DFT results

MgBeSiO4 (R3) was studied in r2SCAN, Reuss's bound at 300 K, where its B_R (300 K, r2SCAN) equals 145.4 GPa.
YAl(BO3)2 (R-3) was studied in r2SCAN, Reuss's bound at 300 K, where its B_R (300 K, r2SCAN) equals 170.0 GPa.
scandium tin sulfide (Sc4SnS8) (C2/m) was studied in r2SCAN, Reuss's bound at 300 K, where its B_R (300 K, r2SCAN) equals 48.4 GPa.
copper silver zinc silicide (Cu2Ag6Zn3Si2) (P-43m) was studied in r2SCAN, Reuss's bound at 300 K, where its B_R (300 K, r2SCAN) equals 98.8 GPa.